First-principles data

With LAK, we obtain for BaRu2P2 (space group I4/mmm) (at the r2SCAN equilibrium geometry) a ballistic conductance per unit area across the (001) plane of 0.212 ×10¹⁵ S/m², a ballistic conductance per unit area across the (100) plane of 0.357 ×10¹⁵ S/m², a ballistic conductance per unit area across the (110) plane of 0.349 ×10¹⁵ S/m², a ballistic conductance per unit area across the (101) plane of 0.349 ×10¹⁵ S/m² and a ballistic conductance per unit area across the (111) plane of 0.343 ×10¹⁵ S/m². Calculations on CaPd2Al3 (space group P6/mmm) (at the r2SCAN equilibrium geometry) with r2SCAN+SOC yield a ballistic conductance per unit area across the (0001) plane of 0.476 ×10¹⁵ S/m², a ballistic conductance per unit area across the (10-10) plane of 0.345 ×10¹⁵ S/m², a ballistic conductance per unit area across the (11-20) plane of 0.338 ×10¹⁵ S/m² and a ballistic conductance per unit area across the (10-11) plane of 0.479 ×10¹⁵ S/m². With LAK, we obtain for lutetium tetraboride (space group P4/mbm) (at the r2SCAN equilibrium geometry) a ballistic conductance per unit area across the (001) plane of 0.362 ×10¹⁵ S/m², a ballistic conductance per unit area across the (100) plane of 0.215 ×10¹⁵ S/m², a ballistic conductance per unit area across the (110) plane of 0.209 ×10¹⁵ S/m², a ballistic conductance per unit area across the (101) plane of 0.326 ×10¹⁵ S/m² and a ballistic conductance per unit area across the (111) plane of 0.302 ×10¹⁵ S/m². Calculations on 1T-RhTe2 (space group P-3m1) (r2SCAN structure) with DFT-PBEsol (remark: without dispersion, so weakly bound layers or chains may lie too far apart) yield a ballistic conductance per unit area across the (0001) plane of 0.441 ×10¹⁵ S/m², a ballistic conductance per unit area across the (10-10) plane of 0.611 ×10¹⁵ S/m², a ballistic conductance per unit area across the (11-20) plane of 0.611 ×10¹⁵ S/m² and a ballistic conductance per unit area across the (10-11) plane of 0.568 ×10¹⁵ S/m². With hybrid DFT (HSE06), we obtain for PbTaS2 (space group P6_3/mmc) (at the r2SCAN equilibrium geometry) a ballistic conductance per unit area across the (0001) plane of 0.153 ×10¹⁵ S/m², a ballistic conductance per unit area across the (10-10) plane of 0.404 ×10¹⁵ S/m², a ballistic conductance per unit area across the (11-20) plane of 0.386 ×10¹⁵ S/m² and a ballistic conductance per unit area across the (10-11) plane of 0.408 ×10¹⁵ S/m². Calculations on Hf4NiP (space group P4/mcc) (at the r2SCAN equilibrium geometry) with LAK yield a ballistic conductance per unit area across the (001) plane of 0.492 ×10¹⁵ S/m², a ballistic conductance per unit area across the (100) plane of 0.349 ×10¹⁵ S/m², a ballistic conductance per unit area across the (110) plane of 0.355 ×10¹⁵ S/m², a ballistic conductance per unit area across the (101) plane of 0.453 ×10¹⁵ S/m² and a ballistic conductance per unit area across the (111) plane of 0.432 ×10¹⁵ S/m². Calculations on Lu3BC3 (space group Cmcm) (r2SCAN-relaxed structure, a < b < c) with LAK yield a ballistic conductance per unit area across the (001) plane of 0.101 ×10¹⁵ S/m², a ballistic conductance per unit area across the (100) plane of 0.113 ×10¹⁵ S/m², a ballistic conductance per unit area across the (010) plane of 0.114 ×10¹⁵ S/m², a ballistic conductance per unit area across the (110) plane of 0.121 ×10¹⁵ S/m², a ballistic conductance per unit area across the (101) plane of 0.115 ×10¹⁵ S/m² and a ballistic conductance per unit area across the (011) plane of 0.116 ×10¹⁵ S/m². With LAK, we obtain for D022 NbPd3 (space group I4/mmm) (at the r2SCAN equilibrium geometry) a ballistic conductance per unit area across the (001) plane of 0.440 ×10¹⁵ S/m², a ballistic conductance per unit area across the (100) plane of 0.599 ×10¹⁵ S/m², a ballistic conductance per unit area across the (110) plane of 0.644 ×10¹⁵ S/m², a ballistic conductance per unit area across the (101) plane of 0.570 ×10¹⁵ S/m² and a ballistic conductance per unit area across the (111) plane of 0.623 ×10¹⁵ S/m². Calculations on NbRuB (space group Pmma) (relaxed using the r2SCAN functional, b the shortest axis and a the longest) with r2SCAN+SOC yield a ballistic conductance per unit area across the (111) plane of 0.662 ×10¹⁵ S/m². Calculations on Y3Cu4Ge4 (space group Immm) (r2SCAN-relaxed structure, a < b < c) with r2SCAN+SOC yield a ballistic conductance per unit area across the (001) plane of 0.184 ×10¹⁵ S/m², a ballistic conductance per unit area across the (100) plane of 0.292 ×10¹⁵ S/m², a ballistic conductance per unit area across the (010) plane of 0.218 ×10¹⁵ S/m², a ballistic conductance per unit area across the (110) plane of 0.289 ×10¹⁵ S/m², a ballistic conductance per unit area across the (101) plane of 0.289 ×10¹⁵ S/m² and a ballistic conductance per unit area across the (011) plane of 0.223 ×10¹⁵ S/m². With hybrid DFT (HSE06), we obtain for Zr5Pb3 (space group P6_3/mcm) (at the r2SCAN equilibrium geometry) a ballistic conductance per unit area across the (0001) plane of 0.298 ×10¹⁵ S/m², a ballistic conductance per unit area across the (10-10) plane of 0.209 ×10¹⁵ S/m², a ballistic conductance per unit area across the (11-20) plane of 0.213 ×10¹⁵ S/m² and a ballistic conductance per unit area across the (10-11) plane of 0.278 ×10¹⁵ S/m². With hybrid DFT (HSE06), we obtain for S phase (Al2CuMg) (r2SCAN-relaxed structure, a < c < b) a ballistic conductance per unit area across the (001) plane of 0.660 ×10¹⁵ S/m², a ballistic conductance per unit area across the (100) plane of 0.623 ×10¹⁵ S/m², a ballistic conductance per unit area across the (010) plane of 0.492 ×10¹⁵ S/m², a ballistic conductance per unit area across the (110) plane of 0.620 ×10¹⁵ S/m², a ballistic conductance per unit area across the (101) plane of 0.668 ×10¹⁵ S/m² and a ballistic conductance per unit area across the (011) plane of 0.635 ×10¹⁵ S/m². Calculations on Au3Cd (space group Pm-3m) with hybrid DFT (HSE06) (remark: not checked against measurements) yield a ballistic conductance per unit area across the (001) plane of 0.823 ×10¹⁵ S/m², a ballistic conductance per unit area across the (110) plane of 0.869 ×10¹⁵ S/m², a ballistic conductance per unit area across the (111) plane of 0.840 ×10¹⁵ S/m² and a ballistic conductance per area, mean over all planes of 0.844 ×10¹⁵ S/m². With LAK, we obtain for fluorite-type AuIn2 (at the r2SCAN equilibrium geometry) a ballistic conductance per unit area across the (001) plane of 0.659 ×10¹⁵ S/m², a ballistic conductance per unit area across the (110) plane of 0.644 ×10¹⁵ S/m² and a ballistic conductance per unit area across the (111) plane of 0.670 ×10¹⁵ S/m². With DFT-PBEsol, we obtain for Pt2Al3 (space group P-3m1) (at the r2SCAN equilibrium geometry) a ballistic conductance per unit area across the (0001) plane of 0.328 ×10¹⁵ S/m², a ballistic conductance per unit area across the (10-10) plane of 0.485 ×10¹⁵ S/m², a ballistic conductance per unit area across the (11-20) plane of 0.486 ×10¹⁵ S/m² and a ballistic conductance per unit area across the (10-11) plane of 0.444 ×10¹⁵ S/m². Calculations on Pt5HgP (space group P4/mmm) (at the r2SCAN equilibrium geometry) with DFT-PBEsol yield a ballistic conductance per unit area across the (001) plane of 0.462 ×10¹⁵ S/m², a ballistic conductance per unit area across the (100) plane of 0.490 ×10¹⁵ S/m², a ballistic conductance per unit area across the (110) plane of 0.487 ×10¹⁵ S/m², a ballistic conductance per unit area across the (101) plane of 0.498 ×10¹⁵ S/m² and a ballistic conductance per unit area across the (111) plane of 0.498 ×10¹⁵ S/m². With DFT (r2SCAN), we obtain for ScPtGa (space group Pnma) (r2SCAN-optimized geometry with lattice parameters b < a < c) a ballistic conductance per unit area across the (111) plane of 0.580 ×10¹⁵ S/m². With LAK, we obtain for Nb3Al2C (space group P4_132) (at the r2SCAN equilibrium geometry) a ballistic conductance per unit area across the (001) plane of 0.228 ×10¹⁵ S/m², a ballistic conductance per unit area across the (110) plane of 0.217 ×10¹⁵ S/m² and a ballistic conductance per unit area across the (111) plane of 0.218 ×10¹⁵ S/m². With hybrid DFT (HSE06), we obtain for Y2CdGe2 (space group P4/mbm) (r2SCAN structure) a ballistic conductance per unit area across the (001) plane of 0.290 ×10¹⁵ S/m², a ballistic conductance per unit area across the (100) plane of 0.197 ×10¹⁵ S/m², a ballistic conductance per unit area across the (110) plane of 0.196 ×10¹⁵ S/m², a ballistic conductance per unit area across the (101) plane of 0.283 ×10¹⁵ S/m² and a ballistic conductance per unit area across the (111) plane of 0.274 ×10¹⁵ S/m². Calculations on antifluorite diiridium phosphide (at the r2SCAN equilibrium geometry) with LAK (remark: the lattice has imaginary phonons at 295 K in one or more functionals) yield a ballistic conductance per unit area across the (001) plane of 0.794 ×10¹⁵ S/m², a ballistic conductance per unit area across the (110) plane of 0.823 ×10¹⁵ S/m² and a ballistic conductance per unit area across the (111) plane of 0.844 ×10¹⁵ S/m². With DFT (r2SCAN), we obtain for BaPd2As2 (space group P4/mmm) (at the r2SCAN equilibrium geometry) a ballistic conductance per unit area across the (001) plane of 0.265 ×10¹⁵ S/m², a ballistic conductance per unit area across the (100) plane of 0.322 ×10¹⁵ S/m², a ballistic conductance per unit area across the (110) plane of 0.395 ×10¹⁵ S/m², a ballistic conductance per unit area across the (101) plane of 0.329 ×10¹⁵ S/m² and a ballistic conductance per unit area across the (111) plane of 0.370 ×10¹⁵ S/m². Calculations on WCoB (space group Pnma) (r2SCAN-optimized geometry with lattice parameters b < a < c) with hybrid DFT (HSE06) yield a ballistic conductance per unit area across the (111) plane of 0.222 ×10¹⁵ S/m². Calculations on CaAuBi (space group P6_3mc) (at the r2SCAN equilibrium geometry) with r2SCAN+SOC (remark: without dispersion, so weakly bound layers or chains may lie too far apart; its Fermi surface is small, so slight doping could change this greatly) yield a ballistic conductance per unit area across the (0001) plane of 0.0346 ×10¹⁵ S/m², a ballistic conductance per unit area across the (10-10) plane of 0.0479 ×10¹⁵ S/m², a ballistic conductance per unit area across the (11-20) plane of 0.0484 ×10¹⁵ S/m² and a ballistic conductance per unit area across the (10-11) plane of 0.0456 ×10¹⁵ S/m². Calculations on CaPd3O4 (space group Pm-3n) (at the r2SCAN equilibrium geometry) with DFT (r2SCAN) (remark: it has a gap, or nearly one, in some functional, so may be no metal) yield a ballistic conductance per unit area across the (001) plane of 0.0667 ×10¹⁵ S/m², a ballistic conductance per unit area across the (110) plane of 0.0688 ×10¹⁵ S/m² and a ballistic conductance per unit area across the (111) plane of 0.0693 ×10¹⁵ S/m². With r2SCAN+SOC, we obtain for Ni2CuSb (space group Fm-3m) (r2SCAN structure) (remark: the lattice has imaginary phonons at 295 K in one or more functionals) a ballistic conductance per unit area across the (001) plane of 0.998 ×10¹⁵ S/m², a ballistic conductance per unit area across the (110) plane of 0.971 ×10¹⁵ S/m² and a ballistic conductance per unit area across the (111) plane of 0.984 ×10¹⁵ S/m². Calculations on anti-CdI2-type silver subfluoride (at the r2SCAN equilibrium geometry) with LAK yield a ballistic conductance per unit area across the (0001) plane of 0.145 ×10¹⁵ S/m², a ballistic conductance per unit area across the (10-10) plane of 0.385 ×10¹⁵ S/m², a ballistic conductance per unit area across the (11-20) plane of 0.393 ×10¹⁵ S/m² and a ballistic conductance per unit area across the (10-11) plane of 0.359 ×10¹⁵ S/m². Calculations on BaIn (space group Cmcm) (r2SCAN-relaxed structure, c < a < b) with DFT-PBEsol yield a ballistic conductance per unit area across the (001) plane of 0.135 ×10¹⁵ S/m², a ballistic conductance per unit area across the (100) plane of 0.148 ×10¹⁵ S/m², a ballistic conductance per unit area across the (010) plane of 0.132 ×10¹⁵ S/m², a ballistic conductance per unit area across the (110) plane of 0.149 ×10¹⁵ S/m², a ballistic conductance per unit area across the (101) plane of 0.149 ×10¹⁵ S/m² and a ballistic conductance per unit area across the (011) plane of 0.137 ×10¹⁵ S/m². With DFT-PBEsol, we obtain for Chevrel phase InMo6Se8 (space group R-3) (at the r2SCAN equilibrium geometry) a ballistic conductance per unit area across the (0001) plane of 0.179 ×10¹⁵ S/m², a ballistic conductance per unit area across the (10-10) plane of 0.175 ×10¹⁵ S/m², a ballistic conductance per unit area across the (11-20) plane of 0.176 ×10¹⁵ S/m² and a ballistic conductance per unit area across the (10-11) plane of 0.178 ×10¹⁵ S/m². Calculations on Ca2InN (space group Cmcm) (r2SCAN structure, axes a < c < b) with DFT (r2SCAN) yield a ballistic conductance per unit area across the (001) plane of 0.208 ×10¹⁵ S/m², a ballistic conductance per unit area across the (100) plane of 0.337 ×10¹⁵ S/m², a ballistic conductance per unit area across the (010) plane of 0.0298 ×10¹⁵ S/m², a ballistic conductance per unit area across the (110) plane of 0.332 ×10¹⁵ S/m², a ballistic conductance per unit area across the (101) plane of 0.316 ×10¹⁵ S/m² and a ballistic conductance per unit area across the (011) plane of 0.204 ×10¹⁵ S/m². With r2SCAN+SOC, we obtain for LaMg3 (space group Fm-3m) (at the r2SCAN equilibrium geometry) a ballistic conductance per unit area across the (001) plane of 0.416 ×10¹⁵ S/m², a ballistic conductance per unit area across the (110) plane of 0.434 ×10¹⁵ S/m² and a ballistic conductance per unit area across the (111) plane of 0.439 ×10¹⁵ S/m². With r2SCAN+SOC, we obtain for antiperovskite Y3TlC (space group Pm-3m) (at the r2SCAN equilibrium geometry) (remark: its Fermi surface is small, so slight doping could change this greatly) a ballistic conductance per unit area across the (001) plane of 0.0140 ×10¹⁵ S/m², a ballistic conductance per unit area across the (110) plane of 0.0132 ×10¹⁵ S/m² and a ballistic conductance per unit area across the (111) plane of 0.0134 ×10¹⁵ S/m². With r2SCAN+SOC, we obtain for hcp Ca (space group P63/mmc) (remark: not checked against measurements) a ballistic conductance per unit area across the (0001) plane of 0.486 ×10¹⁵ S/m², a ballistic conductance per unit area across the (10-10) plane of 0.424 ×10¹⁵ S/m², a ballistic conductance per unit area across the (11-20) plane of 0.429 ×10¹⁵ S/m², a ballistic conductance per unit area across the (10-11) plane of 0.455 ×10¹⁵ S/m² and a ballistic conductance per area, mean over all planes of 0.456 ×10¹⁵ S/m².